Computed values

formula, symmetry, theory, DOS near E_F (about ±0.2 eV) [states/eV per atom]
CuIr4Sb3Sr2, "P-4m2, no. 115", GGA-PBEsol, 0.523